Computed values

When tetragonal ordered In0.5Al0.5Te (space group I-42d) is calculated with evGW0@r2SCAN, the theoretical lowest direct bandgap is 2.319 eV.